First-principles data

crystal	space group	case	theory	bulk modulus [GPa]
FeIr2Mo	P4/mmm	-	DFT (r2SCAN)	340
CsPdRbSi2	P3m1	-	vdW-DF-C09	22
Ir3PdSc4	Cmmm	-	PET-OMat-S (machine-learned potential)	143
ordered Mg0.6Hg0.4S0.8Se0.2	I-4m2	-	PET-OMat-S (machine-learned potential)	51
AuMn3Ta2	P63/mmc	-	DFT (r2SCAN)	259
MgGa2SnO6	R3	-	SevenNet-0 (machine-learned potential)	164
BiLuMg2O6	R3	-	MACE-MPA-0 (machine-learned potential)	133
Al2Ru	Fm-3m	in the unit cell of PtAl2	DFT (r2SCAN)	115
AuCa4Pd2	R-3m	-	PET-OMAD-S (machine-learned potential)	46
ZrCrAs	Pnma	on the lattice of ZrCrP	DFT (PBEsol)	233
B2 CuPd	Pm-3m	-	CHGNet 0.3.0 (machine-learned potential)	158
NiSb2V	P63/mmc	-	MACE-MPA-0 (machine-learned potential)	89